Computed values

tetragonal Nb3Tc4Ga2 (space group I4/mmm, #139) / r²SCAN / energy above the lowest-energy combination of other phases 1 meV per atom / E_coh 5.93 eV atom⁻¹ / density of states at the Fermi level 0.44 per eV per atom
rhombohedral Mg7Ti9N16 (space group R-3m, #166) / r²SCAN / energy above the lowest-energy combination of other phases 0 meV per atom / E_coh 5.70 eV atom⁻¹